Simulation summary

4-atom rhodium nucleus on the clean monoclinic HfO<sub>2</sub>(-111) surface, lowest form found, unreacted with the surface
functional: r2SCAN+rVV10
remark: this method missed its lab check
formation energy per metal atom (reference: bulk metal): 2.06 eV
cohesive energy per atom of the adsorbed cluster, including its bonding to the surface, vs. free atoms (positive = bound): 3.73 eV
fragmentation energy into adsorbed clusters of 2 and 2 atoms: 1.53 eV

the aqueous cleavage of the Si-Cl bond of SiCl(OH)2-Cl by water (helped by HF), 3 further explicit waters, etchant at 1 mol/L, associative path
functional: LC-ωPBE-D3(BJ)/SMD//B3LYP-D4
remark: this method missed its lab check
complexation free energy at 25 °C (reactant complex minus separated reactants): 14.3 kJ/mol
Gibbs free energy of the first transition state (Si-O bond formation) relative to the separated reactants at 25 °C: 51.4 kJ/mol
Gibbs energy of the addition intermediate at 25 °C measured from the isolated reactants: 31.0 kJ/mol
ΔG‡ of TS2 (Si–Cl scission with 3 H transfers, 25 °C) measured from the separated reactants: 41.7 kJ/mol
free energy of the product complex with respect to the isolated reactants at 25 °C: -9.6 kJ/mol

aqueous cleavage of the Si-O bond of Si(OH)2-O in the ring Si(OH)2O(Si(OH)2O)3 (a cluster model of SiO2) by HF, 3 further explicit waters, etchant at 1 mol/L, associative path
functional: r2SCAN-D4/SMD//B3LYP-D4
remark: this method missed its lab check
activation free energy at 25 °C (largest rise from the reactants or any earlier minimum): 51.2 kJ/mol
log10 of the Eyring rate constant per bond (s⁻¹) at 25 °C and 1 M etchant: 3.8

SiMe2Cl2 adsorbed on bare anatase TiO2(101), coverage 0.86 per nm², intact
functional: r2SCAN+rVV10
remark: at best metastable, as a reacted form is lower in r2SCAN+rVV10
min. d(Cl–Ti), adsorbate Cl to surface Ti: 2.92 Å
largest Δr(Si–Cl) upon adsorption: 0.025 Å
largest Δr(Si–C) upon adsorption: -0.012 Å